Calculated properties

Calculations on the gas-phase ligand exchange PtH2(MeCp)(CH3) + SiH4 → PtH3(MeCp) + SiH3CH3 with PW6B95-D3(BJ)//ωB97X-D3(BJ) (remark: not checked against measurements) yield an enthalpy of reaction at 298 K of -61.5 kJ/mol. Calculations on the gas-phase ligand exchange ReCl5 + BH3 → ReHCl4 + BH2Cl with ωB97M-V//ωB97X-D3(BJ) (remark: not checked against measurements; strong spin-orbit coupling is left out) yield an enthalpy of reaction at 298 K of -44.2 kJ/mol, a reaction free energy ΔG at 100 °C and 1 bar of -56.4 kJ/mol, a reaction free energy ΔG at 200 °C and 1 bar of -59.4 kJ/mol, a reaction free energy ΔG at 300 °C and 1 bar of -62.3 kJ/mol and a reaction free energy ΔG at 400 °C and 1 bar of -65.2 kJ/mol. With PBE0-D3(BJ)//ωB97X-D3(BJ), we obtain for Rh(acac)(CO) + GeH4 → RhH(GeH3)(acac)(CO) (oxidative addition, gas phase) (acac: acetylacetonate) (remark: the same calculation in ωB97M-V missed its lab check on transition metals' reaction enthalpies) an enthalpy of reaction at 298 K of -160.6 kJ/mol. Calculations on the metathesis reaction MoO2Br2 + In(CH3)3 → MoO2(CH3)Br + In(CH3)2Br in the gas phase with PBE0-D3(BJ)//ωB97X-D3(BJ) (remark: not checked against measurements) yield an enthalpy of reaction at 298 K of -53.4 kJ/mol. With PBE0-D3(BJ)//ωB97X-D3(BJ), we obtain for the gas-phase oxygen atom transfer reaction CuI + N2O → CuOI + N2 (remark: the same calculation in ωB97M-V missed its lab check on transition metals' reaction enthalpies) an enthalpy of reaction at 298 K of 7.9 kJ/mol. With ωB97M-V//ωB97X-D3(BJ), we obtain for the gas-phase protolysis Ga(C2H5)2F + HF → Ga(C2H5)F2 + C2H6 an enthalpy of reaction at 298 K of -105.9 kJ/mol, a reaction free energy ΔG at 100 °C and 1 bar of -110.2 kJ/mol, a reaction free energy ΔG at 200 °C and 1 bar of -111.5 kJ/mol, a reaction free energy ΔG at 300 °C and 1 bar of -112.7 kJ/mol and a reaction free energy ΔG at 400 °C and 1 bar of -113.8 kJ/mol. Calculations on the formation of RuO(SiF3)F3 from RuOF4 and SiF2 via gas-phase insertion with PW6B95-D3(BJ)//ωB97X-D3(BJ) (remark: the same calculation in ωB97M-V missed its lab check on transition metals' reaction enthalpies; a species has a lower, rearranged form) yield an enthalpy of reaction at 298 K of -351.5 kJ/mol. Calculations on the gas-phase oxidative addition Rh(EtCp) + CH4 → RhH(EtCp)(CH3) with CCSD(T)//ωB97X-D3(BJ) (remark: the same calculation in ωB97M-V missed its lab check on transition metals' reaction enthalpies) yield an enthalpy of reaction at 298 K of -87.7 kJ/mol. Calculations on gas-phase Sb(N(CH3)2)3 + Cl -> Sb(CH3NCH2)(N(CH3)2)2 + HCl with ωB97M-V//ωB97X-D3(BJ) yield an enthalpy of reaction at 298 K of -56.7 kJ/mol, a reaction free energy ΔG at 100 °C and 1 bar of -70.4 kJ/mol, a reaction free energy ΔG at 200 °C and 1 bar of -74.3 kJ/mol, a reaction free energy ΔG at 300 °C and 1 bar of -78.4 kJ/mol and a reaction free energy ΔG at 400 °C and 1 bar of -82.5 kJ/mol. With r²SCAN-D4//ωB97X-D3(BJ), we obtain for the metathesis reaction TaH(CH3O)4 + SiH4 → TaH2(CH3O)3 + SiH3OCH3 in the gas phase (remark: not checked against measurements) an enthalpy of reaction at 298 K of 70.8 kJ/mol. With r²SCAN-D4//ωB97X-D3(BJ), we obtain for the gas-phase silylation Sc(Me-amd)3 + SiH4 → Sc(Me-amd)2(SiH3) + HMe-amd (HMe-amd: N,N'-dimethylacetamidine, Me-amd: N,N'-dimethylacetamidinate) (remark: not checked against measurements) an enthalpy of reaction at 298 K of 171.8 kJ/mol. Calculations on the gas-phase abstraction Si(OCH3)4 + Br → Si(OCH2)(OCH3)3 + HBr with PW6B95-D3(BJ)//ωB97X-D3(BJ) yield an enthalpy of reaction at 298 K of 38.7 kJ/mol.